First-principles data

Crystal & Space group & System & Theory & Remark & Defect formation enthalpy ΔHf [eV] \\
\hline
MgLa2Rh4Si3 & P-4m2 & neutral La interstitial, 30-atom cell, from the pure elements & DFT-r2SCAN & - & 3.72 \\
Zr2Pd2Ag2InAl & P-4m2 & neutral Al(Zr) (14-fold site), supercell size: 32 atoms, reference: pure elements & DFT-PBEsol & - & 1.11 \\
Zr3Nb4N7 & Cm & neutral V(N) (site 7 of 7), supercell size: 42 atoms, reference: pure elements & MS-PBEl & doubtful: it includes the strain energy of another functional's geometry & 2.27 \\
In4Ga4Se5Te3 & Pm & neutral Ga-on-In antisite (site 1 of 4), 32-atom cell, from the pure elements & r²SCAN+D3(BJ)-ATM & - & 0.04 \\
La2Pd3AuSb4 & P-4m2 & neutral Au(La), supercell size: 30 atoms, reference: pure elements & DFT-HSE06 & doubtful: it includes the strain energy of another functional's geometry & 4.70 \\
CoGeTe & Pbca & neutral Co vacancy, 24-atom cell, from the pure elements & r²SCAN+rVV10 & - & 1.96 \\
Sn12GeSiO16 & P3m1 & neutral Sn vacancy (site 1 of 4), 30-atom cell, from the pure elements & DFT-r2SCAN & - & 3.65 \\
K3AuSe2 & R-3c & neutral Se(Au), supercell size: 24 atoms, reference: pure elements & rMS-RPBEl & doubtful: it includes the strain energy of another functional's geometry & 1.06 \\
Mg14YMn & P-6m2 & neutral V(Mg) (next to 10 Mg and 2 Y), supercell size: 32 atoms, reference: pure elements & DFT-HSE06 & doubtful: it includes the strain energy of another functional's geometry & 0.91 \\
Sr2MgAg3Bi4 & P-4m2 & neutral V(Ag) (4-fold site), supercell size: 30 atoms, reference: pure elements & DFT-r2SCAN & - & -0.14 \\
SnGe3 & Pmm2 & neutral V(Ge) (next to 2 Ge and 2 Sn), 32-atom host supercell, Sn-rich regime & DFT-HSE06 & doubtful: it includes the strain energy of another functional's geometry & 1.90 \\
LaIrAl & Pnma & neutral V(Al), supercell size: 24 atoms, reference: pure elements & DFT-HSE06 & doubtful: it includes the strain energy of another functional's geometry & 2.38 \\
In4Al2N5As & Cm & neutral V(Al) (4-fold site), supercell size: 36 atoms, reference: pure elements & r²SCAN+rVV10 & - & 6.77 \\
YAuO2 & R-3m & neutral Y(i), supercell size: 28 atoms, reference: pure elements & r²SCAN+rVV10 & - & -2.20 \\
BaHf4S8 & R-3m & neutral V(Hf) (site 2 of 2), supercell size: 26 atoms, reference: pure elements & r²SCAN+SOC & doubtful: it includes the strain energy of another functional's geometry & 5.64 \\
AsS & C2/m & neutral S vacancy, 36-atom cell, As-rich & rVV10 & - & 1.13 \\
K2YSbS4 & P2/m & neutral V(S) (next to 2 Sb and 1 Y), supercell size: 32 atoms, reference: pure elements & DFT-r2SCAN & - & 2.83 \\
Ti8Al4C3N & P2/m & neutral V(Al) (site 2 of 2), supercell size: 32 atoms, reference: pure elements & DFT (LDA) & doubtful: it includes the strain energy of another functional's geometry & 3.24 \\
Sc4Rh3Cu & P4/mmm & neutral N(i), supercell size: 32 atoms, reference: pure elements & BEEF-vdW & doubtful: it includes the strain energy of another functional's geometry & -1.55 \\
MgPb2SSe2 & P3m1 & neutral Pb(S), supercell size: 24 atoms, reference: pure elements & AM05 & doubtful: it includes the strain energy of another functional's geometry & 3.30 \\
MnGa2S3Te & P1 & neutral Ga(Te), supercell size: 35 atoms, reference: pure elements & DFT (LDA) & doubtful: it includes the strain energy of another functional's geometry & 1.71 \\
Ca2Pt3AuGe4 & P-4m2 & neutral V(Ge) (site 2 of 3), supercell size: 30 atoms, reference: pure elements & DFT-r2SCAN & - & 1.05 \\
Hf2TiSnS8 & P3m1 & neutral Sn-on-S antisite (site 8 of 8), 36-atom cell, from the pure elements & PET-OMat-S+D3(BJ) (machine-learned potential) & - & 3.27 \\
Ti3Ga & Pm-3n & neutral V(Ti), 32-atom host supercell, Ti-rich regime & DFT-PBEsol & - & 2.04 \\